{"formula": "LaRhSe", "sg": "F-43m, no. 216", "xc": "HSE", "calculated least direct gap [eV]": 1.06}